Compound	Space group	Theory	Remark	Net magnetic moment [μB/atom]
Pb2TiRuO6	P4/mmm	DFT-LDA	doubtful	0.0
Fe$_3$Co$_2$Ni	#164	DFT (PBE)	-	2.1